Computed values

[r²SCAN+rVV10] SiMe3(OMe) adsorbed on bare RuAl(110), coverage 1.00 per nm², reacted: split into SiC3H9O (on Al and Ru) and CH3 (on Al and Ru), 1 C-O bond opened (remark: this method missed its lab check; other products may be lower): ΔE_ads, reactive, from the gas phase (exothermic < 0) = -2.47 eV
[HSE06-D3//r²SCAN+rVV10] ClF3 adsorbed on amorphous InGaZnO4 with 6.9 OH per nm², coverage 0.86 per nm², reacted: split into OF2Cl (with O from the surface, on In) and F (on In), 1 Cl-F bond opened (remark: not checked against measurements; one small patch, and a learned potential made the glass; the surface is metastable, as it has a lower form; other products may be lower): ΔE_ads, reactive, from the gas phase (exothermic < 0) = -2.20 eV
[ωB97M-V//r²SCAN+rVV10] In(NMe2)3 adsorbed on α-cristobalite SiO2(101) with 4.9 single silanols per nm², coverage 0.61 per nm², reacted: InC6H20N3 (with H2 from the surface, on O) (remark: the same calculation in r2SCAN+rVV10 missed its lab check; counts from the monomer, though the vapour can be largely dimers): ΔE_ads, reactive, from the gas phase (exothermic < 0) = -3.80 eV
[r²SCAN+rVV10] TDMAH adsorbed on clean W(110), coverage 0.88 per nm², reacted: split into HfC8H23N4 (on W) and H (on W), 1 C-H bond opened (remark: this method missed its lab check; other products may be lower): ΔE_ads, reactive, from the gas phase (exothermic < 0) = -5.07 eV
[rev-vdW-DF2//r²SCAN+rVV10] HBr on amorphous HfO2 with 6.7 OH/nm², coverage 0.84 per nm², reacted: split into Br (unbound) and H (on O), 1 Br-H bond opened (remark: not checked against measurements; one small patch, and a learned potential made the glass; other products may be lower): ΔE_ads, reactive, from the gas phase (exothermic < 0) = -1.29 eV
[r²SCAN+rVV10] Pt(MeCp)Me3 adsorbed on bare Ge(100), with buckled dimers (p(2×2)), coverage 0.78 per nm², reacted: split into PtC8H13 (on Ge) and CH3 (on Ge), 1 Pt-C bond opened (remark: this method missed its lab check; other products may be lower): ΔE_ads, reactive, from the gas phase (exothermic < 0) = -2.80 eV
[rev-vdW-DF2//r²SCAN+rVV10] hexafluoroacetylacetone (enol) adsorbed on Si(100)-(2×1), with one H on each dimer atom, coverage 0.85 per nm², reacted: C5H3O2F6 (with H from the surface, on Si) (remark: not checked against measurements; other products may be lower): ΔE_ads, reactive, from the gas phase (exothermic < 0) = -1.49 eV
[HSE06-D3//r²SCAN+rVV10] hexafluoroacetylacetone (enol) adsorbed on Si0.5Ge0.5(100), with OH on each dimer's Si and H on its Ge, on alternate sides of the row, coverage 0.82 per nm², reacted: 1 of its O on 1 Si, 1 of its C on 1 Ge, inserted into a surface bond, and in the surface 1 Ge-Si bond opened (remark: not checked against measurements; one random arrangement of the alloy; other products may be lower): ΔE_ads, reactive, from the gas phase (exothermic < 0) = -1.29 eV
[ωB97M-V//r²SCAN+rVV10] TiCl4 on the fluorinated (111) surface of bixbyite In2O3 carrying 10.1 F atoms per nm², coverage 0.56 per nm², reacted: TiFCl4 (with F from the surface, on In and O) (remark: not checked against measurements; one of several forms of this termination; other products may be lower): ΔE_ads, reactive, from the gas phase (exothermic < 0) = -2.04 eV
[vdW-DF2] Sn(NMe2)4 adsorbed on bare cubic TaN(100), distorted, coverage 0.65 per nm², reacted: split into SnC6H18N3 (on Ta) and C2H6N (on Ta), 1 Sn-N bond opened (remark: the same calculation in r2SCAN+rVV10 missed its lab check; the thin slab distorts; the surface is metastable, as it has a lower form; other products may be lower): ΔE_ads, reactive, from the gas phase (exothermic < 0) = -5.25 eV
[vdW-DF2] SiCl4 adsorbed on the clean Ir(111) surface, coverage 0.98 per nm², reacted: split into SiCl3 (on Ir) and Cl (on Ir), 1 Si-Cl bond opened (remark: the same calculation in r2SCAN+rVV10 missed its lab check; other products may be lower): ΔE_ads, reactive, from the gas phase (exothermic < 0) = -1.07 eV
[r²SCAN+rVV10] CO on non-crystalline Si3N4 with surface densities of 4.3 NH2 and 4.3 NH per nm², coverage 0.86 per nm², reacted: its C on 1 N and 1 Si, inserted into a surface bond, and in the surface 1 Si-N bond opened (remark: not checked against measurements; one small patch, and a learned potential made the glass; the surface is metastable, as it has a lower form; other products may be lower): ΔE_ads, reactive, from the gas phase (exothermic < 0) = -0.94 eV
[RPBE-D3//r²SCAN+rVV10] adsorbed AlCl3 on clean AlN(10-10), coverage 1.08 per nm², reacted: split into AlCl2 (on Al and N) and Cl (on Al), 1 Al-Cl bond opened (remark: not checked against measurements; counts from the monomer, though the vapour can be largely dimers; other products may be lower): ΔE_ads, reactive, from the gas phase (exothermic < 0) = -4.03 eV
[vdW-DF2] TMA/Ru(0001) (clean surface), coverage 0.99 per nm², reacted: split into AlCH3 (on Ru) and 2 × CH3 (on Ru), 2 Al-C bonds opened (remark: the same calculation in r2SCAN+rVV10 missed its lab check; counts from the monomer, though the vapour can be largely dimers; other products may be lower): ΔE_ads, reactive, from the gas phase (exothermic < 0) = -1.14 eV
[rev-vdW-DF2] EtOH adsorbed on bare Ti(0001), coverage 0.84 per nm², reacted: split into C2H5O (on Ti) and H (on Ti), 1 O-H bond opened (remark: the same calculation in r2SCAN+rVV10 missed its lab check; the program warned about an electronic state; other products may be lower): ΔE_ads, reactive, from the gas phase (exothermic < 0) = -3.76 eV
[vdW-DF2] AlEt3 adsorbed on bare Ni(111), coverage 1.20 per nm², reacted: split into AlC4H10 (on Ni) and C2H5 (on Ni), 1 Al-C bond opened (remark: the same calculation in r2SCAN+rVV10 missed its lab check; counts from the monomer, though the vapour can be largely dimers; other products may be lower): ΔE_ads, reactive, from the gas phase (exothermic < 0) = -1.07 eV
[HSE06-D3//r²SCAN+rVV10] HCl on bare La2O3(0001) in its hexagonal polymorph, coverage 0.83 per nm², reacted: split into Cl (on La) and H (on O), 1 Cl-H bond opened (remark: not checked against measurements; other products may be lower): ΔE_ads, reactive, from the gas phase (exothermic < 0) = -2.11 eV
[r²SCAN+rVV10] AlMe2Cl adsorbed on bare rutile SnO2(110), coverage 0.78 per nm², reacted: split into AlCH3Cl (on O) and CH3 (on O), 1 Al-C bond opened (remark: not checked against measurements; electrons probably enter the slab's conduction band, so it's sensitive to the cell and method; depends on the slab's thickness; counts from the monomer, though the vapour can be largely dimers; other products may be lower): ΔE_ads, reactive, from the gas phase (exothermic < 0) = -4.18 eV
[vdW-DF2] SiH2(NHtBu)2 adsorbed on TiN(111), with a full layer of O in the places of the next N, coverage 0.68 per nm², reacted: its Si on 1 O, rearranged, and in the adsorbate 1 Si-H bond opened and 1 N-H bond formed (remark: not checked against measurements; an idealized termination; other products may be lower): ΔE_ads, reactive, from the gas phase (exothermic < 0) = -1.93 eV
[rev-vdW-DF2] PH3 adsorbed on bare Ta(110), coverage 0.81 per nm², reacted: split into P (on Ta) and 3 × H (on Ta), 3 P-H bonds opened (remark: the same calculation in r2SCAN+rVV10 missed its lab check): ΔE_ads, reactive, from the gas phase (exothermic < 0) = -4.94 eV
[vdW-DF2] HI adsorbed on the clean Co(0001) surface, coverage 1.19 per nm², reacted: split into I (on Co) and H (on Co), 1 I-H bond opened (remark: the same calculation in r2SCAN+rVV10 missed its lab check; other products may be lower): ΔE_ads, reactive, from the gas phase (exothermic < 0) = -1.91 eV
[ωB97M-V//r²SCAN+rVV10] TMIn on the bare InP(110) surface, coverage 0.68 per nm², reacted: split into InC2H6 (on In and P) and CH3 (on P), 1 In-C bond opened (remark: the same calculation in r2SCAN+rVV10 missed its lab check; other products may be lower): ΔE_ads, reactive, from the gas phase (exothermic < 0) = -1.84 eV
[vdW-DF2] adsorbed Si2H6 on clean CoSi2(111) with a Si–Co–Si triple layer as the outermost layer, coverage 0.91 per nm², reacted: split into SiH3 (on Co) and SiH3 (on Co and Si), 1 Si-Si bond opened (remark: not checked against measurements; other products may be lower): ΔE_ads, reactive, from the gas phase (exothermic < 0) = -0.54 eV
[HSE06-D3//r²SCAN+rVV10] SiF4/monoclinic ZrO2(-111) adsorption system, bare surface, coverage 0.75 per nm², reacted: split into SiF3 (on O and Zr) and F (on Zr), 1 Si-F bond opened (remark: not checked against measurements; other products may be lower): ΔE_ads, reactive, from the gas phase (exothermic < 0) = -2.23 eV